Computed values

According to DFT-r2SCAN, interstitial H in TiSi2 (Cmcm) (another low site, H next to 2 Si and 2 Ti, 1.56 Å from the nearest ideal Si site) (remark: not checked against measurements) has an energy above the r2SCAN ground-state configuration (H coordinated by 2 Si and 2 Ti, ZPE not included) of 0.06 eV.